Calculated properties

crystal; symmetry; case; theory; volume [Å³ per atom]
MoZrN2; P-3m1; +1% biaxial strain parallel to (11-20); PET-MAD-S 1.6 (machine-learned potential); 11